Simulation summary

Task: estimate the LDA result for MgFeO₂ in No. 166.
Answer: calculated band gap Eg 0.0 eV

Q: What does LDA give for Ga₃As₂N₅ in No. 119 (remark: doubtful: it includes the strain energy of another functional's geometry)?
A: The E_form is 0.0 eV per atom.

Q: What does PBE+D3(BJ) give for ScB₇N₈ in No. 44?
A: The average volume per atom is 10 Å^3/atom.

Task: estimate the PBE+U result for a two-dimensional structure of ordered Cd₀.₅Zn₀.₅F₂.
Answer: EA 4.7 eV

Q: What does PBEsol give for Li₂MnF₆ in No. 164 (+2% biaxial strain in the (0001) plane, other dimensions held)?
A: The net magnetic moment μ is 0.3 μ_B/atom.

Q: What does PET-MAD-S 1.6 (machine-learned potential) give for Al₄C₂Ge in No. 160?
A: The softest optical mode frequency at q = 0 (negative if unstable) is 67.27 1/cm.

Q: What does PET-OMat-S (machine-learned potential) give for TiPdSi₂ in No. 31 (-1.5% biaxial strain in the (001) plane)?
A: The average volume per atom is 14 Å^3/atom.

Q: What does LDA give for SrCaTi2O6 in P4/mmm?
A: The calculated band gap Eg is 1.7 eV.

Q: What does PBEsol give for BaCdPF in No. 129?
A: The average volume per atom is 22 Å^3/atom.

Q: What does PBEsol+D3(BJ) give for ordered In₀.₅Al₁.₅O₃ in No. 146 (+1% biaxial strain in the (0001) plane)?
A: The calculated minimum direct band gap is 3.470 eV.

Q: What does PBEsol give for Al₈C₃N₄ in No. 166 (at 10 GPa)?
A: The electronic density of states near the Fermi level (within about 0.4 eV) is 0.094 states/eV per atom.

Q: What does PBE give for δ-WN (at 10 GPa)?
A: The cell length a is 2.840 Å, the c lattice constant is 2.888 Å, the mass per unit volume is 16.29 g/cm³, the ⟨dNN⟩ is 2.185 Å and the average distance from the N site to its 6 nearest neighbors is 2.185 Å.
In experiments on WN (hexagonal, P-6m2) at ambient pressure, the density is 15940 kg/m³, or 15.94 g/cm³. In experiments on WN (hexagonal, WC type (Bh), P-6m2), a = 2.893, c = 2.826 Å (possibly oxygen-containing).

Task: estimate the PBE result for YAl₃N₄ in No. 221.
Answer: calculated minimum direct band gap 1.477 eV

Task: estimate the PET-MAD-S 1.6 (machine-learned potential) result for B2 CoAl in Pm-3m (+1% biaxial strain in the (110) plane).
Answer: softest optical mode frequency at q = 0 (negative if unstable) 335.1 1/cm

Q: What does LDA give for SrAgAs in No. 194 (-2.4% uniaxial strain along [1-100])?
A: The softest optical mode frequency at q = 0 (negative if unstable) is 47.12 1/cm.

Task: estimate the PBE result for CuFeCoAu in Pmm2 (-0.8% biaxial strain in the (001) plane).
Answer: net magnetic moment μ 1.2 μ_B/atom

Q: What does PBEsol give for NbC in No. 225 (on the lattice of ZrC)?
A: The electronic density of states near the Fermi level (within about 0.2 eV) is 0.429 states/eV per atom and the avg. Fermi velocity vF is 7.183 10⁵ m/s.

Task: estimate the revTPSS result for B20 MnSi in P213 (+0.5% biaxial strain in the (001) plane).
Answer: electronic density of states near the Fermi level (within about 0.2 eV) 0.522 states/eV per atom, spin polarisation near the Fermi level -72.44 % and largest local spin magnetic moment μ_spin 1.059 μ_B
Experiment gives unstrained MnSi (B20, P213) an ordered moment of 0.4 μB (for Mn, approximate, helical ordered state).

Q: What does optB88-vdW give for GaNbS₄ in No. 166?
A: The E_form is -0.7 eV per atom.

Q: What does PBEsol give for Sr2TiNbO6 in P4/mmm (at 4 GPa)?
A: The calculated band gap Eg is 0.0 eV.

Task: estimate the SevenNet-l3i5 (machine-learned potential) result for K2NaCl3 in P-3m1.
Answer: average volume per atom 29 Å^3/atom

Q: What does PBE give for MgRuSn₄ in No. 140 (-2.4% biaxial strain in the (001) plane)?
A: The ε⊥ (normal to the (001) plane) is 1.459 %.

Q: What does LDA give for BeBi₃PS₄ in No. 215?
A: The mh* (harmonic average over directions) is 0.147 m_e.

Q: What does MACE-MPA-0 (machine-learned potential) give for MoOs₂Al in No. 225?
A: The longitudinal wave speed cL in a polycrystal is 5.731 km s⁻¹, the polycrystalline transverse sound velocity is 2.467 km s⁻¹ and the θD from elastic constants is 342.6 K.